Calculated properties

[GGA-PBEsol] Ba2CaS3 (Immm), (010) surface, 12.3 Å film: specific surface energy = 0.3 J/m2
[r2SCAN+rVV10] Ba3Hf2MnO9 (P-3m1), neutral O vacancy (next to 1 Hf and 1 Mn), 30-atom cell (remark: doubtful): calculated largest energy gap near the Fermi level = 0.972 eV
[r2SCAN+D3(BJ)] Ni2SSe3 (C2/m): cell volume per atom = 17 Å^3/atom
[HISS] VRh (100) (Cmmm), 14.4 Å film: vacuum work function = 4.6 eV
[rev-vdW-DF2] WMo2O8 (P-3m1), sheet, 1 layer: cleaving energy = 0.4 J/m2
[GGA-PBEsol] CaAuGa, (100) film, about 8 Å thick (on the ordered crystal's own axes): a = 4.534 Å, cell length b = 7.215 Å, mean nearest-neighbour distance = 2.721 Å, vertical height h between the lowest and highest atoms = 6.740 Å
[r²SCAN] Nb5W3 (P4/mmm): a = 3.239 Å, unit cell dimension c = 13.04 Å, theoretical density = 12.33 g/cc, mean nearest-neighbour distance = 2.786 Å, minimum nearest-neighbour distance = 2.777 Å
[LDA+U] UCuPO (100) (P4/nmm), 5.6 Å film: DOS within ~0.2 eV of E_F = 0.186 states/eV per atom, spin polarization around the Fermi energy = -10.78 %, largest atomic spin magnetic moment = 1.747 μ_B
[r²SCAN] ordered CaZn0.5Cd0.5As0.75P0.25 (Pm): cell volume per atom = 24 Å^3/atom
[r²SCAN] Au3Sn2Bi2 (C2/m): formation enthalpy = -0.1 eV/atom
[GGA-PBEsol] VSe2, 2D sheet: a = 3.273 Å, vertical height h between the lowest and highest atoms = 3.184 Å
[r²SCAN] HfNi3 (Pmmn): cell volume per atom = 13 Å^3/atom